compound  space group  case  functional  calculated band gap [eV]
GaMnV  I4mm, No. 107  uniaxial [001] strain of +1.5%  LAK  0.0